First-principles data

Ba-substituted perovskite SrTiO3 (1 Ba on Sr sites per 4 formula units), (001) film clamped to the lattice of LaNiO3, space group Cmm2; r2SCAN+rVV10 (remark: not checked against measurements; for one orientation of the dopants); Sr-site ECoN 11.2; maximum displacement of strontium atoms from their ideal sites 0.15 Å; ⟨Ti–X⟩ bond length 1.913 Å; min. Ti bond length 1.831 Å; Ti-site ECoN 5.4; maximum displacement of titanium atoms from their ideal sites 0.22 Å
polar orthorhombic (Pca21) Hf0.5Zr0.5O2 with Sr on 6.25% of the cation sites and compensating vacancies on 3.12% of the O sites, (001) film at -2% biaxial strain, one quasi-random Hf15Zr15Sr2O62 cell; r2SCAN+rVV10; effective coordination of Sr atoms 6.0; mean interatomic distance from Sr to its bonded neighbors 2.437 Å; effective coordination of Hf atoms 6.6; mean interatomic distance from Hf to its bonded neighbors 2.111 Å; effective coordination of Zr atoms 6.5; mean interatomic distance from Zr to its bonded neighbors 2.124 Å
polar orthorhombic (Pca21) HfO2 with Sr on 3.12% of the cation sites and compensating vacancies on 1.56% of the O sites, (111) thin film under +1% biaxial strain, one quasirandom Hf31SrO63 supercell; r2SCAN+rVV10; effective coordination of Sr atoms 6.3; mean interatomic distance from Sr to its bonded neighbors 2.442 Å; effective coordination of Hf atoms 6.6; mean interatomic distance from Hf to its bonded neighbors 2.133 Å; effective coordination of O atoms 3.3; mean interatomic distance from O to its bonded neighbors 2.135 Å
P42/nmc Sr:HfO2 (6.25% Sr on the cation sublattice, 3.12% compensating V_O on the O sublattice, dopants filling adjacent (010) cation planes in sequence, indexed in the polar-phase cell), Hf30Sr2O62 periodic cell, no epitaxial constraint, relaxed lattice; r2SCAN+rVV10 (remark: the tetragonal cell is distorted, and is tetragonal only on average); effective coordination of Sr atoms 7.9; mean interatomic distance from Sr to its bonded neighbors 2.520 Å; effective coordination of Hf atoms 6.7; mean interatomic distance from Hf to its bonded neighbors 2.136 Å; effective coordination of O atoms 3.4; mean interatomic distance from O to its bonded neighbors 2.141 Å
P42/nmc tetragonal ZrO2, Sr on 6.25% of cation sites, compensating O vacancies on 3.12% of O sites, zero stress, one Zr30Sr2O62 special quasirandom structure (SQS); r2SCAN+rVV10; effective coordination of Sr atoms 7.8; mean interatomic distance from Sr to its bonded neighbors 2.461 Å; effective coordination of Zr atoms 6.7; mean interatomic distance from Zr to its bonded neighbors 2.156 Å; effective coordination of O atoms 3.4; mean interatomic distance from O to its bonded neighbors 2.165 Å
polar orthorhombic (Pca21) Hf0.5Zr0.5O2 with Sr on 3.12% of the cation sites and compensating vacancies on 1.56% of the O sites, (111) film at 0% biaxial strain, one quasi-random Zr16Hf15SrO63 cell; r2SCAN+rVV10; effective coordination of Sr atoms 6.3; mean interatomic distance from Sr to its bonded neighbors 2.441 Å; effective coordination of Hf atoms 6.7; mean interatomic distance from Hf to its bonded neighbors 2.129 Å; effective coordination of Zr atoms 6.6; mean interatomic distance from Zr to its bonded neighbors 2.143 Å
perovskite SrTiO3/BaTiO3 (001) superlattice, 1 and 3 cation planes in turn, stress-free, space group Cm; r2SCAN+rVV10 (remark: not checked against measurements); Sr-site ECoN 11.7; maximum displacement of strontium atoms from their ideal sites 0.12 Å; ⟨Ti–X⟩ bond length 1.954 Å; min. Ti bond length 1.843 Å; Ti-site ECoN 5.4; maximum displacement of titanium atoms from their ideal sites 0.20 Å
tetragonal (P42/nmc) ZrO2 with Sr on 6.25% of the cation sites and compensating vacancies on 3.12% of the O sites, clamped to the polar phase's (111) plane at -2% biaxial strain, in its own lowest orientation, one quasi-random Zr30Sr2O62 cell; r2SCAN+rVV10 (remark: the tetragonal cell is distorted, and is tetragonal only on average); effective coordination of Sr atoms 7.8; mean interatomic distance from Sr to its bonded neighbors 2.452 Å; effective coordination of Zr atoms 6.7; mean interatomic distance from Zr to its bonded neighbors 2.147 Å; effective coordination of O atoms 3.4; mean interatomic distance from O to its bonded neighbors 2.157 Å
perovskite SrHfO3 with 2 Y for Sr and 1 Sr vacancy in 8 formula units, lowest arrangement found, stress-free, space group Pm; r2SCAN+rVV10 (remark: not checked against measurements); Sr-site ECoN 7.5; maximum displacement of strontium atoms from their ideal sites 0.26 Å; ⟨Hf–X⟩ bond length 2.077 Å; min. Hf bond length 2.015 Å; Hf-site ECoN 6; maximum displacement of hafnium atoms from their ideal sites 0.09 Å
P42/nmc tetragonal ZrO2, Sr on 3.12% of cation sites, compensating O vacancies on 1.56% of O sites, on a (111) polar-phase template at +3% epitaxial strain, in its own energetically favored orientation, one Zr31SrO63 quasirandom configuration; r2SCAN+rVV10 (remark: the tetragonal cell is distorted, and is tetragonal only on average); effective coordination of Sr atoms 6.6; mean interatomic distance from Sr to its bonded neighbors 2.486 Å; effective coordination of Zr atoms 6.4; mean interatomic distance from Zr to its bonded neighbors 2.145 Å; effective coordination of O atoms 3.3; mean interatomic distance from O to its bonded neighbors 2.149 Å
Ba-substituted perovskite SrTiO3 (3 Ba on Sr sites per 4 formula units), lowest arrangement found, (111) film at 0% biaxial strain, space group Pm; r2SCAN+rVV10 (remark: not checked against measurements; for one orientation of the dopants); Sr-site ECoN 11.7; maximum displacement of strontium atoms from their ideal sites 0.13 Å; ⟨Ti–X⟩ bond length 1.955 Å; min. Ti bond length 1.879 Å; Ti-site ECoN 5.4; maximum displacement of titanium atoms from their ideal sites 0.17 Å
Sr-doped rock-salt MgO (4 Sr replacing Mg in 16 formula units), single quasirandom supercell with P1 symmetry at zero stress; r2SCAN+rVV10 (remark: not checked against measurements); Sr-site ECoN 5.8; maximum displacement of strontium atoms from their ideal sites 0.11 Å; maximum displacement of oxygen atoms from their ideal sites 0.37 Å